compound; space group; case; measured; theory; remark; result
NbMo3S2Se6; P3m1; -; -; rVV10; without LO-TO splitting; maximum zone-center phonon frequency (no LO-TO splitting) 401 cm-1
HfSn2SiO8; I-4m2; -; -; PBEsol; -; "cell parameter a 6.721 angstrom; lattice constant c 6.355 angstrom; density 6.617 g/cm³; average nearest-neighbor distance ⟨dNN⟩ 1.842 angstrom"
CrB-type TaB; -; strained +1.5% in shear between [100] and [010]; unstrained TaB (Cmcm): band gap = 0 eV (a metal, no gap); r2SCAN-L; -; calculated band gap 0.00 eV
Sr3AsIBr2; P4/mmm; -; -; LAK; -; V/N 37.4 A^3/atom